{"compound": "wurtzite zinc(II) oxide", "space_group": "P6_3mc", "system": "silver atom occupying a zinc lattice site complexed with a sodium atom occupying a zinc lattice site, charge 0, spin 1, about Cs symmetry, nucleus: Zn with 4 O at 1.95 to 1.96 Å, 3.35 Å from the atom with the most spin, mean of 2 alike", "method": "HSE06", "net spin within the atom's Voronoi cell [electrons]": 0.005, "spin-up minus spin-down s occupation in the atom's PAW sphere [electrons]": -0.003, "site-projected net spin of p character (PAW sphere) [electrons]": -0.002, "integrated d spin density inside the atomic PAW sphere [electrons]": 0.010}
{"compound": "amorphous TiSi2O6", "system": "one N2 molecule", "method": "PBE0-D3(BJ) on r2SCAN+rVV10 geometries", "remark": "not checked against measurements; a learned potential made the glass", "median E_a for permeation (highest transition state on the easiest route through the glass vs. the free gas, n = 5 cells) [eV]": 1.17, "migration barrier from the lowest-energy site to the highest saddle point on the most favorable path through the glass, median across 5 simulation cells [eV]": 1.42}
{"compound": "hydroxyl-covered α-Al2O3(0001) bearing 5.1 bridging and 5.1 terminal OH per nm²", "system": "surface O atom (bonded to 2 H and Al; donating an H bond to O; 0.3 Å below the adsorbate-free surface's top heavy atom) beside intact adsorbed pyridine, adsorption density 0.73 nm⁻²", "method": "r2SCAN on r2SCAN+rVV10 geometries", "remark": "a bond of the surface opens", "net Bader charge of the oxygen atom in the ground state [e]": -1.35, "Bader atomic charge q(O) in the core-hole final state, hole charge counted [e]": -0.99}
{"compound": "Sr-doped Pbcn HfO2 with 3.12% of the cation sites substituted, charge-compensating vacancies on 1.56% of the O sites and additional uncompensated vacancies on 1.56% of the O sites", "system": "unstressed, disorder represented by a single Hf31SrO62 quasirandom cell", "method": "HSE06 on r2SCAN+rVV10 geometries", "remark": "not checked against measurements", "energy above the polar orthorhombic phase (Pca2_1) [meV per formula unit]": 24.2}
{"compound": "low quartz (silicon dioxide)", "system": "hafnium atom occupying a silicon lattice site complexed with a copper interstitial defect, charge 0, spin 1/2, about C1 symmetry, nucleus: Cu with 2 O at 2.14 to 2.17 Å and 1 Hf at 2.61 Å, part of the defect and with the most spin", "method": "HSE06", "remark": "this charge is never the stable one", "net spin within the atom's Voronoi cell [electrons]": 0.443, "spin-up minus spin-down s occupation in the atom's PAW sphere [electrons]": 0.160, "site-projected net spin of p character (PAW sphere) [electrons]": 0.025, "integrated d spin density inside the atomic PAW sphere [electrons]": -0.058}
{"compound": "wurtzite AlN", "space_group": "P63mc", "system": "C on N's site next to Zn on Al's site, in its lowest form at each charge", "method": "DD-r2SCAN", "remark": "the pair may not be bound; not checked against measurements", "(-/2-) thermodynamic transition level above the valence band edge [eV]": 3.54, "dε(-1/-2)/dP, referenced to the VBM [meV/GPa]": 7, "pressure coefficient of the (-1/-2) transition level relative to the conduction band, as depth below the CBM [meV/GPa]": 36}
{"compound": "zincblende SiGe", "system": "niobium atom occupying a silicon lattice site, an ordered alloy, charge -1, spin 1, about Td symmetry, nucleus: Si with 4 Ge at 2.40 Å, 6.79 Å from the atom with the most spin, mean of 12 alike, the lower in isotropic coupling's size of 2 such", "method": "r2SCAN on HSE06 geometries", "net spin within the atom's Voronoi cell [electrons]": 0.001}
{"compound": "gaseous RuOCl2F2", "method": "ωB97X-D3(BJ)", "electric dipole moment [D]": 2.13}
{"compound": "reaction Ir(C2H4)2(acac)* → Ir(C2H4)(acac)* + C2H4* on Ir(111) precovered with 5.0 C2H5 per nm²", "system": "1.61 nm² cell, acac: acetylacetonate", "method": "harmonic transition-state theory on RPBE//rev-vdW-DF2", "remark": "DFT didn't follow the whole path; may be too fast, as any rise to the separated fragments isn't counted; the reactant is unbound in this method, so this means little", "log10 k_f(200 °C) in s⁻¹": -26.1, "log10 k_f(300 °C) in s⁻¹": -19.2, "log10 k_f(400 °C) in s⁻¹": -14.2}
{"compound": "Cr diffusion along the coincidence-site-lattice interface between Cu(111) and β-Si3N4(0001)", "system": "9:1 coincidence cell, rotation angle 0°, Si3N4 strained by -0.3% and -0.3%", "method": "r²SCAN", "remark": "this method missed its lab check; an idealized interface", "Cr_Cu–V_Cu pair migration barrier along [-101] [eV]": 1.07, "Cr_Cu–V_Cu pair migration barrier along [1-21] [eV]": 1.07, "Cr interstitial/interstitialcy migration energy, [-101] direction [eV]": 1.74, "Cr interstitial/interstitialcy migration energy, [1-21] direction [eV]": 1.74}
{"compound": "amorphous In-Zn oxide (In:Zn = 2:1)", "system": "O atom (bonded to 4 In at 2.12 to 2.40 Å), defect-free, quenched sample 4", "method": "HSE06 on r2SCAN geometries", "remark": "such values missed their lab check; a learned potential made the glass; the sign means little, as η is near 1", "NQCC C_Q for ¹⁷O [MHz]": 2.44}
{"compound": "a single Co adatom on Rh(111) with a quarter monolayer of Cl", "method": "PBEsol", "remark": "the same calculation in r2SCAN+rVV10 missed its lab check on metal adatoms; the added element's arrangement is assumed", "adatom adsorption energy E_ads (gas-phase atom as zero, negative if bound) [eV]": -4.556}
{"compound": "(100) silicon substrate, originally bare with buckled dimers in a p(2×2) pattern, that has taken up 1.7 × 10¹⁴ H atoms cm⁻²", "system": "recoil ejection of H from the surface, outermost H atom with 1 H-Si bond to the surface, recoil along the outward surface normal, 1.18 nm² cell, 0 K", "method": "HSE06 on r2SCAN geometries", "remark": "the same calculation in r2SCAN missed its lab check on differences between elements' cohesive energies", "energy to remove a neutral H atom to infinity without relaxation [eV]": 3.48}
{"compound": "HCOOH(ad) → HCOO(ad) + H(ad) on EtCp/Ru(10-15) (EtCp precoverage 1.8 × 10¹⁴ cm⁻²)", "system": "surface cell area 1.69 nm²", "method": "rev-vdW-DF2", "remark": "this method missed its lab check on clean surfaces' barriers; any barrier to entering the layer is left out", "E_a,app (from the gas-phase reactant) [eV]": -0.85}
{"compound": "bare Mo(110)", "system": "Cl atom (in Cl2W; bonded to W, and to 3 Mo of the surface) of reacted WCl6 (split into Cl2W (on Mo) and 4 × Cl (on Mo)), coverage 0.89 per nm²", "method": "RPBE ΔSCF on r2SCAN+rVV10 geometries", "remark": "its lab check passed, but had no case like this; other products may be lower", "Cl 2p3/2 BE (vs. E_F, one-point calibration to experiment) [eV]": 199.84}
{"compound": "the gas-phase abstraction Ru(C2H5)Cp(CO)2 + F → Ru(CH3CH)Cp(CO)2 + HF", "method": "ωB97X-D3(BJ)", "ΔS_rxn at 298 K and 1 bar [J/(mol K)]": 29.0, "reaction zero-point energy change ΔE_ZPE [kJ/mol]": -13.4}